Computed values

crystal & system & functional & remark & thermochemical threshold at 0 K [eV] \\
\hline
gas-phase dissociative ionization e⁻ + GeH2(OMe2) → GeH2⁺ (as loosely held pieces) + Me2O + 2 e⁻ & - & ωB97M-V//ωB97X-D3(BJ) & not checked against measurements & 9.42 \\
the gas-phase dissociative ionization e⁻ + BCl3(NH3) → BCl2(NH3)⁺ + Cl + 2 e⁻ & - & B2GP-PLYP-D3(BJ)//ωB97X-D3(BJ) & not checked against measurements & 10.44 \\
gas-phase dissociative electron attachment e⁻ + CH2C≡CH → CH2C + CH⁻ & parent molecule: propargyl radical & ωB97M-V//ωB97X-D3(BJ) & not checked against measurements & 5.39 \\
electron-attachment-induced cleavage of vapor-phase MnO$_{3}$ into neutral MnO$_{2}$ and the atomic oxygen anion & - & r2SCAN-D4//ωB97X-D3(BJ) & not checked against measurements; the double hybrid and the other functionals disagree & 2.99 \\
electron-attachment-induced cleavage of vapor-phase RuO$_{2}$H$_{2}$ into neutral Ru(O)H$_{2}$ and the atomic oxygen anion & - & B2GP-PLYP-D3(BJ)//ωB97X-D3(BJ) & not checked against measurements & 4.45 \\
reaction CO$_{2}$(g) + e⁻ → CO⁺(g) + O⁻(g) + e⁻ & - & PBE0-D3(BJ)//ωB97X-D3(BJ) & not checked against measurements & 18.32 \\
electron-attachment-induced cleavage of vapor-phase RhFCl$_{2}$ into neutral RhFCl and the atomic chlorine anion & - & PBE0-D3(BJ)//ωB97X-D3(BJ) & not checked against measurements & -1.40 \\
reaction FeOF$_{2}$(g) + e⁻ → FeF$_{2}$⁺(g) + O⁻(g) + e⁻ & - & CCSD(T)//ωB97X-D3(BJ) & not checked against measurements; some of this molecule's thresholds have a large triples correction & 11.72 \\
the gas-phase dissociative ionization e⁻ + HfCl3(NMe2) → HfCl3 + NMe2⁺ + 2 e⁻ & - & ωB97M-V//ωB97X-D3(BJ) & not checked against measurements; a ground state's spin is unsure; the ion is taken intact, though it has a lower isomer & 13.03 \\
gas-phase dissociative electron attachment e⁻ + WO2H(OiPr) → WO2H + OiPr⁻ & - & B2GP-PLYP-D3(BJ)//ωB97X-D3(BJ) & not checked against measurements & 3.53 \\
the gas-phase dissociative electron attachment e⁻ + Sn(OH)(dmamp) → Sn(dmamp)⁻ (rearranged) + OH & dmamp: 1-dimethylamino-2-methyl-2-propoxo & r2SCAN-D4//ωB97X-D3(BJ) & not checked against measurements & 3.54 \\
gas-phase dissociative ionization e⁻ + Zn(allyl)2 → Zn(allyl) + allyl⁺ + 2 e⁻ & - & ωB97M-V//ωB97X-D3(BJ) & not checked against measurements & 10.36 \\
the gas-phase dissociative ionization e⁻ + RhCl(PF3)2 → RhCl(PF3)⁺ + PF3 + 2 e⁻ & - & r2SCAN-D4//ωB97X-D3(BJ) & not checked against measurements & 10.90 \\
gas-phase ion-pair formation e⁻ + FeCpCl(CO)2 → FeCl(CO)2⁺ + Cp⁻ + e⁻ & - & B2GP-PLYP-D3(BJ)//ωB97X-D3(BJ) & not checked against measurements & 9.18 \\
the gas-phase dissociative ionization e⁻ + RuCl2(NH2) → RuCl(NH2) + Cl⁺ + 2 e⁻ & - & B2GP-PLYP-D3(BJ)//ωB97X-D3(BJ) & not checked against measurements & 16.06 \\
gas-phase dissociative ionization e⁻ + SiH3(NEt2) → SiH3⁺ + NEt2 + 2 e⁻ & - & PBE0-D3(BJ)//ωB97X-D3(BJ) & not checked against measurements & 11.77 \\